Computed values

formula & symmetry & theory & result \\
\hline
lithium aluminum niobium nitride LiAl$_{2}$NbN$_{4}$ & No. 4 & DFT-r2SCAN & formation energy from the elements -1.33 eV atom⁻¹ \\
scandium oxide Sc$_{5}$O$_{4}$ & No. 87 & a learned potential, on a structure that the potential relaxed and DFT didn't & volume of the MLFF-optimized structure without DFT optimization 12.17 A^3/atom; MLFF formation energy E$_{form}$ of the MLFF-optimised structure without DFT re-optimisation -2.808 eV atom⁻¹; MLP-predicted formation energy with respect to competing phases for a structure relaxed by the MLP only, without DFT 134 meV atom⁻¹ \\